PBE gives MnCsSb2 (I4/mmm, #139) a highest magnetic moment on any atom of 3.61 Bohr magnetons, a J_s of 0.00 T, an unsigned degree of spin polarisation at E_F of 0.0 % and an energy gain of the FM state over the most stable alternative spin configuration of -248 meV per magnetic atom.